Computed values

- TaHf<sub>2</sub>Se<sub>6</sub> (space group R-3), nanosheet, 2 layers: r²SCAN+rVV10 density of states N(E) averaged over approximately E<sub>F</sub> ± 0.2 eV 0.408 states/eV per atom
- CrSc<sub>2</sub>H<sub>6</sub> (space group Fm-3m), Mn replacing Cr (MnCr), 1 in 4: r²SCAN cell parameter a 6.527 Å, mean dopant–neighbour distance over the 6 closest atoms 1.618 Å, ΔV<sub>atom</sub>/V<sub>atom</sub> -0.567 %
- AlGaZnSc (space group Pmmm), neutral Al-on-Sc antisite (AlSc), 32-atom cell, from the pure elements: r²SCAN defect formation enthalpy ΔH<sub>f</sub> 2.92 eV
- NbZrHf<sub>2</sub>N<sub>4</sub> (space group P-6m2), Ti replacing Zr (TiZr), 1 in 4: HSEsol density of states N(E) averaged over approximately E<sub>F</sub> ± 0.4 eV 0.282 states/eV per atom
- Zn<sub>3</sub>PtRhIrY<sub>3</sub> (space group P3), Co replacing Rh (CoRh), 1 in 6: r²SCAN+rVV10 density of states N(E) averaged over approximately E<sub>F</sub> ± 0.4 eV 0.528 states/eV per atom
- In2Ga3As2Sb3 (space group Imm2), (010) surface, 8.6 Å film: MACE-MPA-0 (machine-learned potential) specific surface energy 0.42 J m⁻²
- Li2RaGeSe4 (space group I-42m): GGA-PBEsol V/N 26.0 Å^3/atom
- Bi<sub>2</sub>RuCaO<sub>8</sub> (space group P2/m), N replacing O (NO) (site 1 of 3), 1 in 16: OFR2 density of states N(E) averaged over approximately E<sub>F</sub> ± 0.4 eV 0.458 states/eV per atom
- AuRuTi<sub>2</sub>(110) surface (space group P4/mmm), 8.6 Å film: HSE06 density of states N(E) averaged over approximately E<sub>F</sub> ± 0.2 eV 0.696 states/eV per atom
- BiNa<sub>2</sub>Cs(10-11) surface (space group P-3m1), 8.9 Å film: sX-LDA calculated bandgap energy 0.23 eV
- ordered Ba0.5Sr0.5SnSe2 (space group P2/m), tin-site bismuth (site 1 of 2), 1 of 8 replaced: r²SCAN-L (remark: doubtful: it includes the strain energy of another functional's geometry) substitution energy 1.02 eV
- famatinite-type Cu<sub>3</sub>AsSe<sub>4</sub>, Mg replacing As (MgAs), 1 in 4: r²SCAN cell parameter a 5.548 Å, unit-cell edge length c 11.14 Å, mean dopant–neighbour distance over the 4 closest atoms 2.529 Å, ΔV<sub>atom</sub>/V<sub>atom</sub> 0.118 %
- CuLaO<sub>3</sub>(110) surface (space group Pbcm), 7.6 Å film: r²SCAN specific surface energy 1.12 J m⁻²
- LaLuO3 (space group P63/mmc), neutral Lu vacancy, 30-atom cell, from the pure elements: HSE06 (remark: doubtful: it includes the strain energy of another functional's geometry) defect formation enthalpy ΔH<sub>f</sub> 14.67 eV
- β-Ge3N4 (space group P63/m), Be substituting for Ge, 1 in 18: GGA-PBEsol substitution energy 1.39 eV
- Ir<sub>4</sub>YSr (space group F-43m), La replacing Sr (LaSr), 1 in 4: r²SCAN+D3(BJ)-ATM density of states N(E) averaged over approximately E<sub>F</sub> ± 0.4 eV 0.719 states/eV per atom